Q: What does PET-MAD-S 1.6 (machine-learned potential) give for HfTaN2 (10-10) (space group No. 164) (5.2 Å film)?
A: The surface energy is 1.80 J/m2.